formula, symmetry, functional, remark, E_f [eV per atom]
Ba2InTaO6, P4/mmm, WC, doubtful: it includes the strain energy of another functional's geometry, -2.79
Fe3GaC, Pm-3m, GGA-PBE, -, -0.09